First-principles data

r2SCAN+U predicts that TbFeO3 (Pnma) (remark: 4f moments left out) has a site magnetic moment (max.) of 3.93 Bohr magnetons, a Js of 0.00 T and a min(E_non-FM) − EFM of -210 meV per magnetic atom. In the lab, it shows an ordered moment of 8.6 μB (for Tb, 1.5 K, total of two non-collinear modes, neutron diffraction) and a saturation magnetisation of 0.0137 T (orthoferrite, weak net moment). r2SCAN+rVV10 predicts that MnNb3Se8 (P-6m2) has a site magnetic moment (max.) of 3.21 Bohr magnetons, a Js of 0.11 T, an absolute value of the spin polarization at EF of 70 % and a min(E_non-FM) − EFM of -28 meV per magnetic atom. DFT-r2SCAN gives Bi8NiSi7O28 (#1) a site magnetic moment (max.) of 1.92 Bohr magnetons, a Js of 0.00 T and a min(E_non-FM) − EFM of -5 meV per magnetic atom. DFT-r2SCAN predicts that Ba24TiMo7O48 (P1) (remark: the magnetic order is undecided) has a site magnetic moment (max.) of 0.73 Bohr magnetons, a Js of 0.02 T and a min(E_non-FM) − EFM of 0.0 meV per magnetic atom. DFT-r2SCAN predicts that Ba4Sc3O10 (#139) (remark: the magnetic order is undecided) has a site magnetic moment (max.) of 0.34 Bohr magnetons, a Js of 0.13 T, an absolute value of the spin polarization at EF of 100 % and a min(E_non-FM) − EFM of 4 meV per magnetic atom. r2SCAN+rVV10 gives In15WSe16S8 (#8) a site magnetic moment (max.) of 0.45 Bohr magnetons and a Js of 0.01 T. r2SCAN+rVV10 predicts that RbGdPdO3 (#12) has a site magnetic moment (max.) of 6.85 Bohr magnetons, a Js of 0.00 T and a min(E_non-FM) − EFM of -2 meV per magnetic atom. DFT-r2SCAN gives La2MnN3 (P1) a site magnetic moment (max.) of 3.07 Bohr magnetons, a Js of 0.19 T, an absolute value of the spin polarization at EF of 100 % and a min(E_non-FM) − EFM of -72 meV per magnetic atom.